orthorhombic GaIn3Te4 [Pmmm] | LDA | N(E) within ~0.4 eV of EF 0.400 states/eV per atom
cubic GaCuZr [F-43m], substitutional titanium impurity at the zirconium site (Ti(Zr)), 1-in-8 replacement | r²SCAN-L (remark: doubtful: it includes the strain energy of another functional's geometry) | substitution energy 0.58 eV
baryte-type MnCsO4 (001), thickness t = 4.0 Å | r²SCAN | E_vac − E_VBM 7.51 eV
monoclinic SnZrO4 (001) [C2/c], thickness t = 7.6 Å | HISS (remark: doubtful: it includes the strain energy of another functional's geometry) | E_surf 1.34 J m-2
hexagonal Al3CuZr3Ge2 [P-62m], neutral vacant aluminum site (Va(Al)), 27 atoms per supercell, pure elements as reference | r²SCAN | formation enthalpy 1.97 eV
monoclinic RuTa2Si2 (001) [C2/m], thickness t = 7.9 Å | PBEsol | E_surf 2.84 J m-2
cubic GaCuAuSc (110) [F-43m], thickness t = 6.7 Å | HSE06 | WF 4.12 eV
Al2ZnO4 spinel, substitutional rhodium impurity at the aluminum site (Rh(Al)), 1-in-8 replacement | r²SCAN | substitution energy 6.11 eV
triclinic Pt2Sn2SSe7 [P1], neutral sulfur-on-tin antisite defect (S(Sn)), supercell of 36 atoms | HSE06 | theoretical widest DOS gap near the Fermi level EF 1.107 eV | theoretical E_gap (HOMO-LUMO) 1.107 eV
Ti3AlC2 [P63/mmc], Li substituting for Al, 1 in 8 | PBEsol | substitution energy 1.72 eV
rhombohedral Co3ZrB2 [R-3m], substitutional yttrium impurity at the zirconium site (Y(Zr)) (site 1 of 2), 1-in-6 replacement | HSE06 | N(E) within ~0.4 eV of EF 0.328 states/eV per atom
tetragonal Ti2CoSi2 [P4/mbm] | PBEsol | N(E) within ~0.4 eV of EF 0.531 states/eV per atom
Rb2LaInO4 [P2/m] | PBEsol | average volume per atom 17.3 A^3/atom
Ru2PtNiAl4 [P4/mmm], (110) surface, 6.4 Å film | vdW-DF3-opt1 | N(E) within ~0.2 eV of EF 0.459 states/eV per atom
monoclinic W3NbS6Te2 [Cm], neutral vacant sulfur site (Va(S)) (site 2 of 6), 24 atoms per supercell, pure elements as reference | MS0 (remark: doubtful: it includes the strain energy of another functional's geometry) | formation enthalpy 3.17 eV
monoclinic FeSc5 [C2/m] | MACE-MPA-0 (machine-learned potential) | softest optical mode frequency at q = 0 (negative if unstable) 105.5 cm-1